Simulation summary

compound & space group & case & functional & remark & photon energy at α = 1 × 10⁴ cm⁻¹ [eV] \\
\hline
cadmium chloride hydroxide & R3m, No. 160 & gap: HSE06, wavelength: 589, thickness: 500 & r²SCAN+rVV10 with independent particles and HSE06's gap, where absorption reaches 1 per μm & by direct transitions alone, 0.58 eV above the indirect gap & 4.60 \\
CuGa2O2(PO4) & C2/c, No. 15 & gap: HSE06, wavelength: 589, thickness: 500 & r²SCAN with independent particles and HSE06's gap, where absorption reaches 1 per μm & 1.75 eV above the gap & 4.94 \\